First-principles data

| formula | system | theory | remark | result |
|---|---|---|---|---|
| reaction Mo(C6H6)2* → Mo(cyclo[CCHCHCHCHCH])(C6H6)* + H* on Mo(110) precovered with 4.6 NH per nm² | 1.75 nm² cell | RPBE//rev-vdW-DF2 | - | TS energy shift, covered minus clean surface, gas-referenced 0.89 eV |
| the gas-phase reaction TaCl4(OEt) → TaCl3(OEt) + Cl | - | CCSD(T)//PBE0-D3(BJ) | - | bond strength as the dissociation enthalpy at T = 298 K 376.7 kJ mol⁻¹ |
| AlN(0001) with 0.75 ML NH2 and 0.25 ML NH3 on the top-layer Al atoms | band of the antisymmetric N-H stretch of hydrogen-bonded NH3 bonded to Al (3 modes per cell), 1.0 nm² cell | PBEsol | the slab has an unscreened polarization field | intensity-weighted harmonic frequency ΣI_iω_i/ΣI_i 3155 1/cm |
| a-SiO2 (4.1 OH/nm²) | reaction O-H* + InMe3 → O-InMe2* + CH4 (InMe3 = trimethylindium), 1.45 nm² cell, gas at 10 Pa | transition-state theory on ωB97M-V//r2SCAN+rVV10 | r2SCAN+rVV10 missed its lab check on sticking probabilities; one patch of a glass that a learned potential made; the slab has a lower form | Arrhenius activation energy at 250 °C, relative to the adsorbed state 0.32 eV; lg(k/s⁻¹) for the reaction starting from the adsorbed state, 250 °C 9.6; log10 of the reverse rate constant in s⁻¹ at 250 °C -3.8; decadic logarithm of the reaction probability per incident molecule at 250 °C -1.3 |
| FSG (SiOF) with 7 at.% F (modeled as Si36F8O68) | reaction Si-O + H2O → Si-OH + H-O of one molecule with one Si-O bond, at one 1.63 Å bond picked as typical, with the attacked Si bonded to 4 O, and the leaving O to 2 Si at an angle of 130° to the bond | rev-vdW-DF2 on r2SCAN+rVV10 geometries | barely checked against measurements; the glass is a bond-switching model; probably about 0.2 eV too low, to judge by coupled cluster on molecules | relative TS energy ΔE_TS (w.r.t. the gas-phase reactant and guest-free glass) 1.40 eV; activation energy relative to the molecule's lowest-energy state next to the bond 0.98 eV |
| gas-phase reaction GeMe3(StBu) → GeMe3(SH) + Me2C=CH2 | - | PBE0-D3(BJ) | not checked against measurements | 298 K reaction enthalpy 74.0 kJ mol⁻¹; ΔS_rxn at 298 K and 1 bar 191 J/(mol K) |
| an O vacancy with added F near the interface of amorphous Al2O3 on amorphous In3GaZn2O8 | 6.7 Å into the amorphous In3GaZn2O8 from interface 2 | r2SCAN | one site in one model; shallow levels aren't counted | q for E_VBM ≤ E_F ≤ E_CBM in a-In3GaZn2O8 1 e |
| cleavage of free HNCO⁺ into HNC and O with the charge retained on the O fragment | parent molecule: isocyanic acid | ωB97M-V//ωB97X-D3(BJ) | not checked against measurements; unsure, as CCSD(T) disagrees | ΔE_diss(0 K) 8.03 eV |